Crystal & Space group & System & Theory & Remark & Result \\
\hline
rhombohedral Na₂SrTh₂N₄ & R3̄m & - & r2SCAN+rVV10 & - & ρ 7.19 g/cm³; energy relative to competing phases 31 meV atom⁻¹; atomisation energy per atom 5.20 eV/atom \\
cubic Zr₃Au₄Sn₄ & P4̄3m & - & r2SCAN & - & formation energy per atom -0.49 eV/atom \\
CsLuO2 & I-42d & (101) surface & r2SCAN & perhaps lowered by a distortion & specific surface energy 0.84 J m⁻² \\
BiTa7V7ReO40 & Cm & - & r2SCANh & - & volume per atom 16.3 Å3/atom \\
(101̄)-oriented monoclinic Sr₆TiSi₅O₁₈ surface & C2 & - & band alignment in G0W0 (on r2SCAN's bands) & - & G0W0 ionization potential of the most stable surface 9.07 eV; G0W0 electron affinity of the most stable surface 1.46 eV \\
trigonal Ni₃Ga₂Ge & P3̄m1 & - & r2SCAN & - & net magnetic moment μ 0.00 μB/atom \\
hexagonal Ir₂SnB & P6̄2m & - & r2SCAN & - & formation energy per atom -0.25 eV/atom \\
monoclinic MgGaF₅ & C2/c & - & HSE06 & - & calculated minimum direct energy gap 8.05 eV \\
ScAlO3 perovskite & Pnma & gap: G0W0, wavelength: 193, thickness: 500 & an independent-particle absorption spectrum (r2SCAN, shifted to G0W0's gap) & - & calculated blueshift of the optical absorption onset from the electronic band gap 0.31 eV; refractive index at a wavelength of 193 nm 2.16; optical birefringence at 193 nm 0.080 \\
tetragonal Al₂TeSe₂ & I4₁md & - & HSE06 & - & calculated minimum direct energy gap 3.39 eV; bandgap calculated with spin–orbit coupling (SOC) 3.13 eV \\
monoclinic Li₂CaMgAl₂N₄ & Pc & - & GLLB-SC & - & calculated difference between the direct and fundamental band gaps (GLLB-SC) 0.03 eV \\
(001)-oriented tetragonal LuIr₂B₂ surface & I4/mmm & - & r2SCAN & - & adsorption energy of the undissociated CH₄ molecule with the r²SCAN meta-GGA -0.09 eV \\
Cd30TiSe32 & P-43m & - & r2SCAN+rVV10 & - & volume per atom 28.3 Å3/atom \\
(022̄1)-oriented rhombohedral NiCo₃Sn₆Te₆ surface & R3̄ & - & r2SCAN & - & vacuum work function 4.69 eV \\
Li3Ti3V5Co8Si8 & R3m & - & r2SCAN & - & bulk elastic modulus 187 GPa \\
orthorhombic Pt₃Ga₂GeSi₃ & Pcca & - & r2SCAN & - & bulk elastic modulus 151 GPa \\